Crystal & Symmetry & Case & Functional & E$_{surf}$ [J m-2] \\
\hline
Mn$_3$Ge$_5$ (manganese germanide) & P$\bar{4}$n2, tetragonal & (001)-oriented surface, top layer half a plane of MnGe$_2$, then Mn & r²SCAN & 1.0 \\
Ti$_2$S$_3$ (titanium sulfide) & C2/m, monoclinic & (131)-oriented surface, top layer Ti$_2$S$_3$, then Ti$_2$S$_3$ & r²SCAN & 0.5 \\